(110) Heusler ScNi2Al surface, 4.2 Å film | r2SCAN+rVV10 (remark: doubtful) | density of states N(E) averaged over approximately E_F ± 0.2 eV 0.624 states/eV per atom
Sc2Pt4AlSi [Amm2], (010) surface, 8.8 Å film | r2SCAN | density of states N(E) averaged over approximately E_F ± 0.2 eV 0.398 states/eV per atom
La4YGa5 [P4/mmm], (101) surface, 7.2 Å film | HSE12s | density of states N(E) averaged over approximately E_F ± 0.2 eV 0.631 states/eV per atom
CoZnSn, (100) film, about 10 Å thick (on the ordered crystal's own axes), with Fe for the outermost Co | r2SCAN (remark: doubtful) | density of states N(E) averaged over approximately E_F ± 0.2 eV 0.506 states/eV per atom | spin polarisation in the vicinity of the Fermi level -9.82 % | largest single-site spin moment (m_max) 2.832 μB
(100) zircon-type YbVO4 surface, 7.0 Å film | LDA | density of states N(E) averaged over approximately E_F ± 0.2 eV 1.676 states/eV per atom | spin polarisation in the vicinity of the Fermi level -99.44 % | largest single-site spin moment (m_max) 0.801 μB
Ti2WNi [P4/mmm], (110) surface, 10.9 Å film | TM | density of states N(E) averaged over approximately E_F ± 0.2 eV 1.167 states/eV per atom
Mg2Ru2Sn, (100) film, about 10 Å thick (on the ordered crystal's own axes), with Cd for the outermost Mg | HISS (remark: doubtful: the cells may be in different spin or electronic states, so their differences needn't come from the stated change) | density of states N(E) averaged over approximately E_F ± 0.2 eV 0.261 states/eV per atom
U2SbN2 [P-3m1, No. 164] | r2SCAN | density of states N(E) averaged over approximately E_F ± 0.2 eV 0.743 states/eV per atom | spin polarisation in the vicinity of the Fermi level 75.98 % | largest single-site spin moment (m_max) 1.401 μB
(11-20) BaIrIn2 surface [R3m, No. 160], 7.0 Å film | LDA | density of states N(E) averaged over approximately E_F ± 0.2 eV 0.420 states/eV per atom
ZrAuGa [Pnma], (010) surface, 8.0 Å film | r2SCAN | density of states N(E) averaged over approximately E_F ± 0.2 eV 0.837 states/eV per atom
BaPdNiGa [R3m, No. 160] | HSE06 | density of states N(E) averaged over approximately E_F ± 0.2 eV 0.423 states/eV per atom | average band velocity magnitude at E_F 5.347 10⁵ m/s
TiZn3 [P63/mmc], (0001) surface, 6.4 Å film | r2SCAN | density of states N(E) averaged over approximately E_F ± 0.2 eV 0.864 states/eV per atom
Y2ScAg [P4/mmm], (110) surface, 9.9 Å film | r2SCAN+rVV10 | density of states N(E) averaged over approximately E_F ± 0.2 eV 1.346 states/eV per atom
(11-20) LaHfAu2Ga2 surface [P-6m2, No. 187], 4.4 Å film | PBEsol | density of states N(E) averaged over approximately E_F ± 0.2 eV 1.164 states/eV per atom
(100) MnFe2Pt surface [I4/mmm, No. 139], 7.2 Å film | r2SCAN (remark: not the ground state) | density of states N(E) averaged over approximately E_F ± 0.2 eV 0.734 states/eV per atom | spin polarisation in the vicinity of the Fermi level -53.82 % | largest single-site spin moment (m_max) 4.113 μB
(100) SrCuGaN surface [P4/nmm, No. 129], 15.0 Å film | LDA | density of states N(E) averaged over approximately E_F ± 0.2 eV 0.332 states/eV per atom
Ni3Ga2Al [P-3m1, No. 164] | MVS | density of states N(E) averaged over approximately E_F ± 0.2 eV 0.413 states/eV per atom
(110) MgPtNiAl surface [F-43m, No. 216], 17.0 Å film | r2SCAN+rVV10 | density of states N(E) averaged over approximately E_F ± 0.2 eV 0.500 states/eV per atom
RuCu, (11-20) thin film, about 8 Å thick, with Co for the outermost Ru | r2SCAN | density of states N(E) averaged over approximately E_F ± 0.2 eV 0.853 states/eV per atom | spin polarisation in the vicinity of the Fermi level 1.56 % | largest single-site spin moment (m_max) 2.055 μB
IrNiGe2 [Pmc21, No. 26] | LDA (VWN) | density of states N(E) averaged over approximately E_F ± 0.2 eV 0.319 states/eV per atom
(001) SrZn surface [Pnma, No. 62], 15.5 Å film | r2SCAN-L | density of states N(E) averaged over approximately E_F ± 0.2 eV 0.879 states/eV per atom
(10-10) NbRuCo surface [P63/mmc, No. 194], 14.5 Å film | PBEsol | density of states N(E) averaged over approximately E_F ± 0.2 eV 0.674 states/eV per atom | spin polarisation in the vicinity of the Fermi level -10.69 % | largest single-site spin moment (m_max) 0.769 μB
Sc3Rh4Zn [R-3m] | r2SCAN+SOC | density of states N(E) averaged over approximately E_F ± 0.2 eV 0.289 states/eV per atom
TiTe [P4/nmm, No. 129] | HISS | density of states N(E) averaged over approximately E_F ± 0.2 eV 0.338 states/eV per atom | average band velocity magnitude at E_F 3.052 10⁵ m/s